Computed values

the second transition state in the aqueous cleavage of the Ge-Si bond of Ge(OH)3-SiH3 (a cluster model of SiGe) by water (helped by NH3), 3 further explicit waters, etchant at 1 mol/L, associative path; at this point: Ge-Si breaks
functional: B3LYP-D4/C-PCM
Ge-Si distance (bond to the leaving group): 3.566 Å
magnitude of the imaginary frequency: 66 cm-1